First-principles data

r2SCAN run on CuAg5GaSn in Amm2 finished: mean Ag–neighbor distance (12 nearest neighbors) = 2.898 Å
PBEsol run on Mg3Cu3Ag2 in C222 finished: mean Ag–neighbor distance (12 nearest neighbors) = 2.785 Å
PBEsol run on Mg3CuAg4 in C222 finished: mean Ag–neighbor distance (12 nearest neighbors) = 2.870 Å
PBE run on CuAg4Al in Pm finished: mean Ag–neighbor distance (12 nearest neighbors) = 2.866 Å
PBEsol run on Co3Cu2AgSn2 in Pmm2 finished: mean Ag–neighbor distance (12 nearest neighbors) = 2.744 Å